At the transition-state theory on rev-vdW-DF2//r²SCAN+rVV10 level, the reaction BuSH → SBu* + H* (by S-H scission, opening one of the surface's Si-O bonds; BuSH = butanethiol) on methyl-terminated amorphous SiO2 with residual OH (2.8 Si-CH3 and 1.4 OH per nm²), a model of SiOCH (10 Pa gas pressure, 1.45 nm² cell) (remark: this method missed its lab check on sticking probabilities; one patch of a glass that a learned potential made; the slab may have a lower form) shows a Arrhenius activation energy of the reaction from the adsorbed state (250 °C) of 1.37 eV, a log10 of the rate constant of the reaction from the adsorbed state in s⁻¹ (250 °C) of -1.6, a log10 of the reverse rate constant in s⁻¹ (250 °C) of 5.1 and a log10 of the forward rate per site in s⁻¹, ignoring the reverse reaction (250 °C) of -8.1.